Simulation summary

r²SCAN predicts that a Ga atom (bonded to 4 O; 3.55 Å from the defect) at interstitial H (charge -1; as H on metal; nearest metals In at 1.7 Å, Zn at 2.8 Å, Ga at 3.6 Å and Ga at 3.8 Å) in a-InGaZnO<sub>4</sub> at a low density of 4.75 g/cm³ (remark: not checked against measurements; a learned potential made the glass; usually not the lowest form at this charge; without the cell's charged background, about 0.2 eV higher per unit of positive charge; with the core hole its sign may differ) has an initial-state Ga 1s core-level binding energy shift relative to the Ga average in the defect-free film of 0.28 eV and an initial-state Ga 1s core-level binding energy shift relative to the same atom in the defect-free structure of 0.01 eV.